DFT results

Calculations on the reaction Al-N + H2O → Al-OH + H-N of one molecule with one Al-N bond in AlN glass (post-reaction configuration for one typical 1.87 Å bond, original first shell of the attacked Al: 4 N, of the leaving N: 3 Al at 110° and 114° to the bond) with r2SCAN+rVV10 (remark: a learned potential made the glass; other bonds change too; the molecule falls apart with no barrier; the attacked bond doesn't fully break) yield a distance from the attacked Al to the leaving N of 1.99 Å, a distance from the attacked Al to the molecule's O of 1.86 Å, a distance from the molecule's O to the transferred H of 2.18 Å and a distance from the leaving N to the transferred H of 1.03 Å.